Simulation summary

Q: What does PET-OMat-S+D3(BJ) (machine-learned potential) give for As2Se3 [C2/m]?
A: The lowest optical phonon at the zone centre (negative if imaginary) is 57.37 cm⁻¹.